| Crystal | Space group | Case | Theory | Remark | ²⁹Si isotropic hyperfine coupling constant [MHz] | Anisotropic HF interaction constant b for ²⁹Si (defined by A∥ = a + 2b) [MHz] |
|---|---|---|---|---|---|---|
| diamond cubic silicon | - | Sn on a lattice site next to Zn on a lattice site (Sn_Si–Zn_Si), charge -1, spin 1/2, about C3v symmetry, nucleus: Si with 1 Zn at 2.33 Å and 3 Si at 2.33 to 2.35 Å, 3.83 Å from the atom with the most spin, mean of 3 alike | hybrid DFT (HSE06) | the isotropic part lacks core polarization | -8.06 | -3.34 |
| 4H-silicon carbide | P6₃mc | Fe in an interstitial position (Feᵢ), 4H polytype, charge 0, spin 1, about C3v symmetry, nucleus: Si with 4 C at 1.84 to 1.88 Å, 3.67 Å from the atom with the most spin | PBEsol on HSE06 geometries | the isotropic part lacks core polarization | 6.84 | -0.09 |
| beta-silicon nitride | P6₃/m | substitutional Y on the Si site (Y_Si), charge +1, spin 1, about Cs symmetry, nucleus: Si with 4 N at 1.69 to 1.78 Å, 1.78 Å from the atom with the most spin | hybrid DFT (HSE06) | the isotropic part lacks core polarization | 17.7 | -1.08 |